First-principles data

Compound & Space group & Case & Theory & Remark & Result \\
\hline
HfTiZnIn & P4mm & under biaxial strain of +2.4% in the (001) plane, other dimensions fixed & DFT (PBEsol) & - & density of electronic states g(E) within roughly 0.2 eV on either side of the Fermi level 1.044 states/eV per atom; average electron speed at the Fermi level 2.374 10⁵ m/s; energy relative to the unstrained structure 15.39 meV per atom; mean in-plane stress (negative in compression) 5.263 GPa \\
SnS3 & P4/mmm & - & LAK & doubtful & density of electronic states g(E) within roughly 0.2 eV on either side of the Fermi level 0.605 states/eV per atom; average electron speed at the Fermi level 7.332 10⁵ m/s \\
HfTe$_{2}$ & P6$_{3}$mc & P = 6 GPa & rVV10 & - & density of electronic states g(E) within roughly 0.2 eV on either side of the Fermi level 0.331 states/eV per atom \\
LaPdMnGe$_{2}$ & I$\bar{4}$m2 & (110) biaxial strain, ε = +1% & AM05+SOC & - & density of electronic states g(E) within roughly 0.2 eV on either side of the Fermi level 0.486 states/eV per atom; maximum local spin moment 3.503 μ_B; magnitude of the largest atomic orbital magnetic moment 0.014 μ_B \\
V$_{5}$Al & Cmmm & P = 15 GPa & HSE06 hybrid DFT & - & density of electronic states g(E) within roughly 0.2 eV on either side of the Fermi level 0.560 states/eV per atom \\
Y4RuCo & I422 & on the lattice of Sc4RuCo & r2SCAN+rVV10 & - & density of electronic states g(E) within roughly 0.2 eV on either side of the Fermi level 0.975 states/eV per atom \\
CaAl3Ge & Cm & - & DFT-LDA & - & density of electronic states g(E) within roughly 0.2 eV on either side of the Fermi level 0.480 states/eV per atom \\
Lu$_{2}$NiZnSi$_{2}$ & Pmm2 & - & HSE06 hybrid DFT & - & density of electronic states g(E) within roughly 0.2 eV on either side of the Fermi level 0.417 states/eV per atom \\
Li2AuIn & F-43m & - & HISS & - & density of electronic states g(E) within roughly 0.2 eV on either side of the Fermi level 0.262 states/eV per atom; average electron speed at the Fermi level 12.50 10⁵ m/s \\
Ni$_{4}$AgSb & C2/m & - & r2SCAN+rVV10 & - & density of electronic states g(E) within roughly 0.2 eV on either side of the Fermi level 0.796 states/eV per atom \\
Ti2VMo2 & R-3m & - & r2SCAN meta-GGA & - & density of electronic states g(E) within roughly 0.2 eV on either side of the Fermi level 1.228 states/eV per atom; orientationally averaged unscreened plasma frequency 4.525 eV; in-plane Drude plasma frequency 4.472 eV; Drude plasma energy ħω_p along the c axis 4.630 eV; ρ × λ (directional average) 7.666 10⁻¹⁶ Ω m²; ρλ figure of merit for basal-plane transport 7.717 10⁻¹⁶ Ω m² \\
PdPtTe2 & Pmmm & - & DFT (PBEsol) & - & density of electronic states g(E) within roughly 0.2 eV on either side of the Fermi level 0.167 states/eV per atom; average electron speed at the Fermi level 5.365 10⁵ m/s; isotropic shear modulus μ (Hill approximation) 11.38 GPa; polycrystalline Young's modulus (Hill) 32.62 GPa; Poisson's ratio (Voigt–Reuss–Hill average) 0.433; longitudinal acoustic velocity (polycrystalline average) 3.308 km/s \\
1T-SiTe2 & P-3m1 & +1% uniaxial strain along [11-20] & DFT-LDA & doubtful & density of electronic states g(E) within roughly 0.2 eV on either side of the Fermi level 0.473 states/eV per atom \\
ordered Ta$_{0.5}$Nb$_{0.5}$C & Pmmn & - & DFT (PBEsol) & - & density of electronic states g(E) within roughly 0.2 eV on either side of the Fermi level 0.322 states/eV per atom \\
Cu$_{5}$AgSi & P4/mmm & at the lattice parameters of Pd$_{5}$AgSi & DFT (PBEsol) & - & density of electronic states g(E) within roughly 0.2 eV on either side of the Fermi level 0.397 states/eV per atom \\
V$_{3}$B$_{4}$ & Immm & - & SOGGA11 & - & density of electronic states g(E) within roughly 0.2 eV on either side of the Fermi level 0.471 states/eV per atom \\